First-principles data

r²SCAN+rVV10 predicts that cubic Nb₃Ge(110)/monoclinic Lu₂WO₆(001) (remark: this method failed a lab check: work of separation) has a work of separation of 3.18 J/m².

r²SCAN+rVV10 predicts that tetragonal Zr₂Ni(110)/cubic Si(100) (remark: this method failed a lab check: work of separation) has a work of separation of 4.06 J/m².

r²SCAN+rVV10 with HSE06 band edges gives fluorite CaF₂(110) covered by antiperovskite K₃OI(110) a valence offset (film less substrate) of 6.25 eV and a conduction offset (film less substrate) of -0.89 eV.

r²SCAN+rVV10 predicts that rhombohedral NiS(112̄0)/α-Ti₃AlC₂(0001) has a work of separation of 4.09 J/m², a shortest distance across of 2.39 Å and a contact potential of 0.57 eV.

r²SCAN+rVV10 with HSE06 band edges predicts that cubic Cs₂PtCl₆(110) covered by post-perovskite CaPtO₃(110) has a valence offset (film less substrate) of 1.45 eV and a conduction offset (film less substrate) of 1.41 eV.

r²SCAN with hybrid band edges predicts that the Si₀.₈Hf₀.₂O₂/4H-SiC insulator-semiconductor interface (remark: a learned potential made the glass; this method failed a lab check: barrier for electrons) has an electron barrier of 2.40 eV.

r²SCAN with HSE06 band edges gives a PdGa₅/GaAs(110) Schottky junction (remark: this method failed its lab check) an electron barrier of 0.86 eV and a hole barrier of 0.36 eV.

r²SCAN+rVV10 with HSE06 band edges gives α-V₂C(010)/rhombohedral B(101̄1) (remark: this method failed a lab check: a barrier's change between two metals on one substrate) an electron barrier of 1.44 eV and a hole barrier of 0.61 eV.

HSE06 + spin-orbit coupling predicts that the Si₀.₅Ge₀.₅/Si₀.₀₉₃₇₅Ge₀.₉₀₆₂₅ interface, coherently strained to (001)-oriented Si₀.₉₀₆₂₅Ge₀.₀₉₃₇₅ has an electron barrier from the first layer into the second of 0.164 eV, a hole barrier from the first layer into the second of -0.432 eV, a theoretical first layer's gap of 0.826 eV and a theoretical second layer's gap of 0.558 eV.

r²SCAN+rVV10 predicts that CsCl-type PrCd(100)/half-Heusler NbFeSb(100) has a shortest distance across of 2.43 Å and an interface dipole of -0.61 eV.

r²SCAN with HSE06 band edges gives the crystalline MoNi/ZrO₂ interface, with 7 interfacial O atoms per nm² (remark: a learned potential made the glass; doubtful) a hole barrier of 3.234 eV.

r2SCAN gives interfacial arsenic impurity on silicon lattice sites, CoSi(001) on Si(001) (1.35×10¹⁴ cm⁻²) (remark: a nearly equal site gives another shift; an idealized interface; this method failed its lab check) a shift of the electron barrier (doped less clean) of -0.17 eV.